Computed values

compound & system & functional & remark & reaction energy per molecule (from the uncoated surface and the gas, negative if favourable) [eV] & reaction energy per area (from the uncoated surface and the gas, negative if favourable) [eV/nm²] & work function of the uncoated surface [eV] \\
\hline
bare NiAl(110) surface & ordered monolayer of the sulfonic acid C18H38O3S (R-SO3H → RSO3* + ½ H2, R = octadecyl), 4.33 molecules per nm², 1 per cell & rev-vdW-DF2 & not checked against measurements & -3.28 & -14.2 & 4.96 \\